compound	symmetry	functional	remark	mixing energy relative to LiNbO3 and NaNbO3 in the C2/c structure [meV per atom]
Na3LiNb4O12	C2	DFT-PBEsol	doubtful: the cell and its end members may not have kept one structure	-4.119